K2UBr2Cl4 in C2/m | r2SCAN+U | nearest neighbours (U–Cl) 2.62 Å | nearest neighbours (U–Br) 2.82 Å | nearest neighbours (K–Cl) 3.25 Å
orthorhombic La₃Ir₂Si₂ in Cmcm, #63 | r2SCAN meta-GGA | formation energy -0.96 eV/atom
Y3Rh2Ga4 in C2/m | r2SCAN meta-GGA | states at the Fermi level 0.58 per eV per atom
tetragonal beryllium selenide in P4₂/mnm, #136 | r2SCAN shifted to the HSE06 gap | refractive index at 589 nm (across c) 2.40 | refractive index at 589 nm (along c) 2.36
AgPd4Se8 in F-43m | r2SCAN meta-GGA | electrons per atom (filled shells, Ag 4d) 9.7 | band centre from the Fermi level (filled shells, Ag 4d) -4.52 eV | electrons per atom (filled shells, Pd 4d) 8.7 | band centre from the Fermi level (filled shells, Pd 4d) -4.24 eV | electrons per atom (filled shells, Se 4p) 4.4 | band centre from the Fermi level (filled shells, Se 4p) -3.57 eV
orthorhombic sodium tetraiodoaluminate in Pnma, #62 | r2SCAN+rVV10 | distance to the next valence band 0.00 eV
tetragonal ScVPt₆ in P4/mmm, #123 | r2SCAN meta-GGA | sizes of spin moments (with spin-orbit coupling, V) 1.41 μB
hexagonal SrAlGe in P6̄m2, #187 | r2SCAN meta-GGA | shear modulus 39.0 GPa | Young's modulus 93.6 GPa | Poisson ratio 0.20 | density 4.07 g/cm³ | hydrostatic bulk modulus 48.9 GPa | universal anisotropy index 0.25
tetragonal Sc₅Al₂Bi in I4/mcm, #140 | r2SCAN meta-GGA | plasma frequency 1.84 eV | rms Fermi velocity 2.12 ×10⁵ m/s | resistivity times mean free path 33.2 ×10⁻¹⁶ Ω m² | lowest plasma frequency 1.77 eV | highest plasma frequency 1.88 eV | resistivity times mean free path along best axis 32.1 ×10⁻¹⁶ Ω m²
orthorhombic C₄H₅NO₃ in P2₁2₁2₁, #19 | r2SCAN+rVV10 | electron density of states mass 24 m_e | effective density of conduction states at 300 K 2.9e+21 per cm³ | distance to the next conduction band 0.00 eV | hole mass 19 m_e | hole density of states mass 23 m_e | effective density of valence states at 300 K 2.7e+21 per cm³
tetragonal MnFe₂Pd₉ in P4/mmm, #123 | r2SCAN meta-GGA | elastic constant (C11) 236 GPa | elastic constant (C12) 151 GPa | elastic constant (C13) 150 GPa | elastic constant (C33) 237 GPa | elastic constant (C44) 94.7 GPa | elastic constant (C66) 95.0 GPa
D022 VNi3 in I4/mmm | r2SCAN meta-GGA | plasma frequency 3.89 eV | rms Fermi velocity 3.42 ×10⁵ m/s | resistivity times mean free path 12.0 ×10⁻¹⁶ Ω m² | lowest plasma frequency 3.88 eV | highest plasma frequency 3.91 eV | resistivity times mean free path along best axis 11.4 ×10⁻¹⁶ Ω m²
Ir2CuZn in C2/m | r2SCAN meta-GGA | interband ε2 (3 eV) 14 | interband ε2 (5 eV) 7.2
orthorhombic Zr₆NbRh₅ in Immm, #71 | r2SCAN meta-GGA | resistivity times mean free path along worst axis 17.9 ×10⁻¹⁶ Ω m²
tetragonal Sr₄GaBi₄ in P4₂/nmc, #137 | r2SCAN+rVV10 | permittivity at 633 nm (ε1) 11 | permittivity at 633 nm (ε2) 6.7
ThCr2Si2-type LaCo₂P₂ | r2SCAN meta-GGA | resistivity times mean free path along worst axis 29.1 ×10⁻¹⁶ Ω m²